DFT results

orthorhombic Pt3Ge2(100) contact on hexagonal SrAgP(0001); r2SCAN+rVV10 with HSE06 band edges (remark: this method failed a lab check: a barrier's change between two metals on one substrate); electron barrier: 1.05 eV; hole barrier: -0.11 eV
amorphous Al2O3/Hf3Os interface; r2SCAN with HSE06 band edges (remark: a learned potential made the glass; doubtful); hole barrier: 4.867 eV
Rh(001) on GeO2(100) (rutile structure); r2SCAN+rVV10; spacing: 1.56 Å
Cm AlGa3N4(010) [wurtzite (11-20)] on P4mm BaTiO3(110); r2SCAN+rVV10; work of separation: 1.55 J/m²; shortest distance across: 1.81 Å; interface dipole: 1.60 eV
tetragonal W5Si3(110) grown on monoclinic TaSb2(10-1); r2SCAN+rVV10; work of separation: 2.03 J/m²; shortest distance across: 2.50 Å; contact potential: -0.25 eV
V3Ge on Ge(111); r2SCAN with HSE06 band edges; electron barrier: 0.58 eV; hole barrier: 0.07 eV
the interface of Ti5Si3(10-11) on Si(001); DFT-HSE06 (remark: an idealized interface; the same calculation in r2SCAN failed its lab check); electron barrier: 0.19 eV; hole barrier: 0.96 eV
PtAl2 on β-Ga2O3(100); r2SCAN with HSE06 band edges (remark: this method failed its lab check); electron barrier: 0.05 eV; hole barrier: 4.13 eV
scheelite CaWO4(001) grown on α-B6O(01-12); r2SCAN+rVV10; work of separation: 2.19 J/m²; shortest distance across: 1.46 Å; interface dipole: -1.65 eV
Ta on Cd2SeTe(001); r2SCAN with HSE06 band edges (remark: this method failed a lab check: a barrier's change between two contacts on one III–V crystal; this method failed a lab check: a barrier's change between two nitrides or other such compounds on Si or Ge); electron barrier: 0.24 eV; hole barrier: 0.85 eV
P2/c InTaO4(010) on Pca21 ZrO2(100); r2SCAN+rVV10 with HSE06 band edges; valence offset (film less substrate): -0.28 eV; conduction offset (film less substrate): -0.42 eV
orthorhombic BaPd(010) grown on hexagonal TaB2(10-11); r2SCAN+rVV10; work of separation: 1.35 J/m²; shortest distance across: 2.87 Å; contact potential: -2.39 eV
cubic PbTe(100) on top of cubic Ge(100); r2SCAN+rVV10 (remark: this method missed its lab check); valence offset (film less substrate): -0.89 eV; conduction offset (film less substrate): -0.97 eV; vs observed: the interface of Ge with PbTe: valence band offset = 0.35 eV (Ge's edge is the higher, (100) face, amorphous Ge on PbTe(100), photoemission)
crystalline V3YN4 on amorphous ZrO2; DFT-r2SCAN (remark: a learned potential made the glass; this method failed its lab check); effective work function: 3.670 eV
GaSb/In0.9375Ga0.0625As0.6875Sb0.3125 on GaSb(001); HSE06 + SOC (remark: a layer has next to no gap); electron barrier from the first layer into the second: -0.798 eV; hole barrier from the first layer into the second: 0.234 eV; theoretical first layer's gap: 0.589 eV; theoretical second layer's gap: 0.025 eV
PtTe2 on Ge(100); r2SCAN with HSE06 band edges (remark: this method failed its lab check); electron barrier: 0.43 eV; hole barrier: 0.22 eV
tetragonal Ba3In2O6(001) on top of rhombohedral InSe(0001); r2SCAN+rVV10 with HSE06 band edges; valence offset (film less substrate): 0.49 eV; conduction offset (film less substrate): 1.49 eV
YGa on AlN(0001); DFT-r2SCAN; interface energy: 1.76 J/m²
1L-GeSe in contact with Td-MoTe2; r2SCAN+rVV10 with HSE06 band edges (remark: this method failed a lab check: a barrier's change between two contacts, against spectra); electron barrier: 1.484 eV; hole barrier: 0.386 eV
tetragonal Sn(110) grown on cubic ScNiBi(110); r2SCAN+rVV10 (remark: this method failed a lab check: work of separation); work of separation: 1.70 J/m²
RhSi on Ga2AsP(110); r2SCAN with HSE06 band edges (remark: this method failed a lab check: a barrier's change between two contacts on one III–V crystal; this method failed a lab check: a barrier's change between two nitrides or other such compounds on Si or Ge); electron barrier: 1.12 eV; hole barrier: 0.68 eV
α2-Ti3Al(10-10) grown on rhombohedral RbNdSe2(0001); r2SCAN+rVV10; shortest distance across: 3.51 Å; interface dipole: 2.06 eV
trigonal HfS2(0001) grown on α-SrTa2O6(101); r2SCAN+rVV10; work of separation: 0.61 J/m²; shortest distance across: 1.94 Å; interface dipole: 1.49 eV
Ta3Au on α-Ga2O3(11-20); r2SCAN with HSE06 band edges (remark: this method failed its lab check); electron barrier: 0.24 eV; hole barrier: 4.39 eV